amorphous indium gallium zinc oxide with an atomic ratio of In:Ga:Zn = 5:1:6, In atom (bonded to 6 O; to 5 O without the defect; 3.33 Å from the defect) at interstitial H (charge -1; as H on metal; nearest metals Zn at 1.7 Å, Zn at 1.7 Å, Zn at 1.8 Å, In at 2.9 Å and Zn at 3.3 Å) by r2SCAN (remark: not checked against measurements; a learned potential made the glass; usually not the lowest form at this charge; includes a lasting rearrangement of the glass; without the cell's charged background, about 0.2 eV higher per unit of positive charge; with the core hole its sign may differ) => initial-state In 1s binding energy relative to the average for indium in the defect-free film 0.32 eV, ΔEB(In 1s, initial state) with respect to the same site in the defect-free cell -0.09 eV
otherwise clean GaAs(110), reaction H* → H(g) (desorption of a radical) at a surface Ga atom, a neighbouring As bears nothing, 1.35 nm² cell by r2SCAN+rVV10 => length of the Ga-H bond before it breaks 1.55 Å
non-crystalline Al2O3 carrying 7.2 fluorine atoms per nm² of surface, surface Al atom (bonded to 2 F and O, and to 2 F of the adsorbate; level with the adsorbate-free surface's top heavy atom) beside reacted MoF6 (turned into F6MoO (with O from the slab, on Al)), θ = 0.90 nm⁻² by PBEsol ΔSCF on r2SCAN+rVV10 geometries (remark: its lab check passed, but had no case like this; one small patch, and a learned potential made the glass; the surface is metastable, as it has a lower form; other products may be lower) => Al 2p3/2 relative binding energy (substrate line set to zero) 0.56 eV
gaseous Mo(CF3)F5, name: pentafluoro(trifluoromethyl)molybdenum by ωB97X-D3(BJ) => Mo partial atomic charge (Hirshfeld) 1.05 e, Hirshfeld charge q(CF₃) -0.08 e, minimum q_Hirshfeld among terminal F ligands of the central Mo atom -0.19 e, highest Hirshfeld charge on a terminal F atom bonded to the central Mo -0.17 e
an isolated pair of neutral Ne and Ga atoms, lowest electronic state found, the interaction energy over the bare nuclei's repulsion by scalar-relativistic r2SCAN (remark: not checked against measurements) => screening function at r = 1.6 Å 0.00119, screening function at r = 1.8 Å 0.000638, screening function at r = 2 Å 0.000347, screening function at r = 2.2 Å 0.000186, screening function at r = 2.4 Å 9.45e-05, screening function at r = 2.6 Å 4.4e-05
isolated Sb⁰–Cs⁰ atom pair, head-on approach along the lowest potential curve found, at the stated c.m. energy by scalar-relativistic ωB97M-V (remark: not checked against measurements) => distance of closest approach at 1000 eV 0.748 Å, distance of closest approach at 3000 eV 0.536 Å
zinc blende Al0.67Sc0.33N with O on 12.5% of the anion sites and compensating vacancies on 4.17% of the cation sites, stress-free, one quasi-random Al30Sc16N42O6 cell by LDA (remark: not checked against measurements) => a 4.480 Å
a-HfO2 on a-Al2O3, Al atom (bonded to 6 O at 1.84 to 1.99 Å; at the interface) in a stack by r2SCAN ΔSCF on HSE06 geometries (remark: atoms' shifts narrowly missed their lab check; one small model of the interface; the frozen core made Al's shifts 12% off in test molecules) => ΔEB(Al 2p) referenced to the average line position inside the a-Al2O3 layer -0.42 eV
amorphous In-Ga-Zn oxide (In:Ga:Zn = 3:1:2), O atom (bonded to 2 In and 1 Zn; 2.48 Å from the defect) at interstitial H (charge -1; as a hydroxyl; nearest metals Ga at 2.4 Å, In at 2.6 Å, Zn at 2.7 Å, In at 2.7 Å and In at 2.9 Å) by LAK on r2SCAN geometries (remark: such values missed their lab check; a learned potential made the glass; metals trap two of the electrons, and in HSE06 such forms are almost never as stable as charge +1; includes a lasting rearrangement of the glass) => ¹⁷O quadrupolar coupling constant C_Q 5.09 MHz
OSG network (SiCOH) of composition Si27C18O45H54 with 1.5 silicon atoms per CH3 group, reaction Si-CH3 + H2 → Si-H + CH4 of one molecule with one Si-CH3 bond, scission of a representative 1.84 Å bond, with 3 O and 1 C around the attacked silicon and 3 H and 1 Si around the leaving carbon, whose other bonds lie 110°, 110° and 111° from it by transition-state theory on r2SCAN+rVV10 (remark: not checked against measurements; the glass is a bond-switching model; other bonds change too; no tunnelling or back reaction) => log10 of the pre-exponential factor in s⁻¹ at 900 °C, including the zero-point contribution 8.5
isolated Mg⁰–Pd⁰ atom pair, spin-polarized (unrestricted), lowest state found by scalar-relativistic r2SCAN => expectation value of S² at a separation of 1.1 Å 0.69, expectation value of S² at a separation of 1.2 Å 0.33, expectation value of S² at a separation of 1.3 Å 0.00, expectation value of S² at a separation of 1.4 Å 0.00, expectation value of S² at a separation of 1.5 Å 0.00, expectation value of S² at a separation of 1.6 Å 0.00
α-quartz SiO2 [P3221, trigonal], Se atom occupying an O lattice site, charge +1, spin 1/2, about C1 symmetry, nucleus: Si with 3 O at 1.58 to 1.59 Å and 1 Se at 2.28 Å, 2.28 Å from the atom with the most spin, mean of 2 alike by HSE06 (remark: the isotropic part lacks core polarization) => isotropic hyperfine constant a(²⁹Si) 23.3 MHz, anisotropic ²⁹Si hyperfine constant b (A∥ = a + 2b) 0.77 MHz
Br-covered Si(100) at 10.2 Br atoms/nm², starting from the clean p(2×2) buckled-dimer surface, removal of one surface atom as SiBr2(g), A = 1.18 nm² per surface cell by HSE06//r2SCAN+rVV10 (remark: not checked against measurements; a rebuilt layer, which a real surface needn't reach; an upper bound) => removal energy at the easiest site found, with any ligands taken from the surface 1.06 eV
antimony-doped Hf0.5Zr0.5O2 in the polar Pca2_1 phase, Sb on 18.8% of cation sites with compensating V_O on 4.69% of O sites, fully relaxed Hf13Zr13Sb6O61 supercell, one special quasi-random structure by LDA (remark: not checked against measurements) => a 5.264 Å, lattice constant b 5.040 Å, unit-cell dimension along the c axis 5.072 Å
bare Ru(0001) versus methylated amorphous SiO2 (a model of SiOCH), with 2.8 Si-CH3 and 1.4 OH per nm², initial uptake of RuO4 after the inhibitor acetylacetone (enol) (100 Pa; a full layer wherever it stays), precursor at 10 Pa by transition-state theory on r2SCAN+rVV10 (no better than guessing on published processes) (remark: this method missed its lab check on sticking probabilities; first steps on ideal surfaces, not a film's selectivity; one patch of a glass that a learned potential made; the slab may have a lower form; this approach missed its lab check on selectivity; uptake on Ru(0001) may be too high; uptake on SiOCH may be too low) => log10 of the uptake selectivity for Ru(0001) over SiOCH (ratio of rates) at 150 °C 13.2, log10 of the uptake selectivity for Ru(0001) over SiOCH (ratio of rates) at 250 °C 11.5, log10 of the uptake selectivity for Ru(0001) over SiOCH (ratio of rates) at 350 °C 10.2
MoP2 [Cmc21, orthorhombic], relaxed using the r2SCAN functional, a the shortest axis and b the longest by LAK + Boltzmann transport with a constant mean free path (remark: the same calculation in r2SCAN missed its lab check; so anisotropic that a polycrystal's value can lie far from the mean) => Hall carrier concentration nH at 295 K (from the magnitude of the mean RH) 0.669 ×10²² cm⁻³, Hall mobility per nm of mean free path at 295 K 1.84 cm² V⁻¹ s⁻¹
a free-standing (001) film of 7 cation layers cut from α-PbO2-type (Pbcn) TiO2, indexed on a 4.5 × 5.5 × 4.9 Å cell, bare by one-shot HSE06 on r2SCAN+rVV10 orbitals and geometries (remark: not checked against measurements; these methods wrongly put other TiO2 phases below rutile) => energy difference ΔE relative to the bulk tetragonal rutile (P42/mnm) phase 253.2 meV per cation, excess energy of the underlying bulk polymorph over bulk rutile (P42/mnm) -8.7 meV per cation
InPd3 [Pm-3m, cubic], r²SCAN geometry by PBEsol => ballistic conductance per unit area across the (001) plane 0.755 ×10¹⁵ S/m², ballistic conductance per unit area across the (110) plane 0.778 ×10¹⁵ S/m², ballistic conductance per unit area across the (111) plane 0.783 ×10¹⁵ S/m²
reactant complex of the gas-phase abstraction Pt(CH3)2(cod) + Cl → Pt(cyclo[CH2CH2CHCHCH2CHCHCH])(CH3)2 + HCl, doublet; cod: 1,5-cyclooctadiene by PBE0-D3(BJ)//ωB97X-D3(BJ) (remark: not checked against measurements) => ΔH(298 K) relative to separated reactants -140.3 kJ mol⁻¹
ruthenium at a Σ5 coincidence-site-lattice symmetric tilt boundary in fcc Cu, (210) plane and [001] tilt axis, sitting substitutionally on Cu positions, solute excess counted as 3.5 solute atoms per nm² by PBEsol + Landauer transport (remark: the same calculation in r2SCAN missed its lab check on pure metals' clean boundaries; what a magnetic solute adds depends strongly on the functional; the functionals differ on the solute's moment; may not be converged; its magnetic state is unsure) => spin-up specific resistance 1.07 fΩ m², spin-down specific resistance 1.07 fΩ m²
Al monomer on Mo(100) by RPBE (remark: the same calculation in r2SCAN+rVV10 missed its lab check on barriers) => adatom migration barrier for hopping in the most favourable direction 1.224 eV, surface exchange barrier 1.358 eV
electron-impact ion-pair formation from gas-phase Pt(O2CH) giving Pt⁺ + O2CH⁻ by CCSD(T)//ωB97X-D3(BJ) (remark: not checked against measurements; includes a large, rough spin-orbit shift) => thermodynamic threshold (T = 0 K) 8.46 eV
(111) intrinsic stacking fault in a zinc-blende Ga0.5Al0.5P random alloy, neglecting segregation by r2SCAN => dilation normal to the fault plane 0.028 Å
hydrogenated amorphous silicon nitride (a-SiN:H, 20 at.% H, Si44N62H26 supercell), reaction Si-H + CH3OH → Si-OCH3 + H2 of one molecule with one Si-H bond, at one 1.48 Å bond picked for a low transition state, with the attacked Si bonded to 1 H and 3 N, and the leaving H to 1 Si, with the molecule beside it, before it reacts by r2SCAN+rVV10 (remark: the glass is a bond-switching model) => Bader charge on the attacked Si atom 2.96 e, net atomic charge of the leaving H from Bader analysis -0.66 e, Bader charge on the O atom of the molecule -1.18 e, Bader charge of the transferred hydrogen 0.61 e